Computed values

Compound & Symmetry & Case & Method & Remark & Result \\
\hline
rhombohedral nickel perchlorate & R-3 & - & r2SCAN+U & - & atomic volume 13.3 Å³ per atom \\
Sc3In2Te6 & C2/m & - & r2SCAN+rVV10 & - & magnetization M 0.00 Bohr magnetons per atom \\
tetragonal Ag3SbO4 & P4_122 & - & HSE06 hybrid DFT & - & theoretical energy band gap 1.07 eV \\
spinel zinc gallate(100) surface & - & - & r2SCAN+U+rVV10 & may be polar & surface energy 2.11 J m-2 \\
K3YV2O8 & P-3m1 & (0001) surface & r2SCAN meta-GGA & may be polar & surface energy 0.78 J m-2 \\
trigonal FeCo5 & P-3m1 & - & revTPSS & - & magnetization M 1.93 Bohr magnetons per atom \\
hexagonal CsCrF4 & P-62m & - & r2SCAN+U & - & mass density 4.19 g/cm³; energy above the convex hull of competing phases -23 meV per atom \\
hexagonal Mg2InN & P6_3/mmc & - & r2SCAN meta-GGA & - & magnetization M 0.00 Bohr magnetons per atom \\
trigonal Th2AsON & P3m1 & - & a search for surface states (r2SCAN) & a learned potential puts a cut that couldn't be used 0.34 J/m² lower & theoretical extension of empty surface states into the gap from the conduction band edge 0.00 eV; theoretical band gap narrowing due to occupied surface states 0.15 eV; theoretical combined extension of occupied and unoccupied surface states into the gap 0.15 eV \\
ZnSc6S4 & C2/m & - & r2SCAN meta-GGA & - & atomic volume 19.2 Å³ per atom \\
orthorhombic Nb4GaC2(130) surface & Cmcm & - & the study of adsorption in HSE06 (starting from r2SCAN's structures) & - & hydrogen adsorption energy calculated with the HSE06 hybrid functional -1.42 eV; chlorine adsorption energy calculated with the HSE06 hybrid functional -2.67 eV; hydrogen adsorption energy minus chlorine adsorption energy with the HSE06 hybrid functional 1.25 eV \\
trigonal InSbSe & P-3m1 & - & r2SCAN+rVV10 & - & mass density 5.53 g/cm³; energy above the convex hull of competing phases 27 meV per atom; cohesive energy Ec 3.11 eV atom⁻¹ \\
trigonal ordered Ba0.875Sr0.125Ta2O6 & P-31m & - & r2SCANh & - & mass density 7.04 g/cm³; energy above the convex hull of competing phases 21 meV per atom \\
orthorhombic Y3SbO7(011) surface & Cmcm & - & HSE06, as a correction to r2SCAN & - & IP (HSE06) 7.14 eV; depth of the HSE06 conduction band minimum below the vacuum level 2.28 eV \\
Ba3(PSe4)(PO4) & P-1 & - & r2SCAN+rVV10 & - & formation energy per atom -2.26 eV atom⁻¹ \\
triclinic ordered Sb2Se2.625S0.375 & P-1 & - & the study of doping limits (r2SCAN+rVV10, against HSE06's band edges) & - & n-type pinning energy below the CBM 0.34 eV; p-type pinning level E_pin − E_VBM 0.10 eV; max(n-type doping limit below CBM, p-type doping limit above VBM) 0.34 eV \\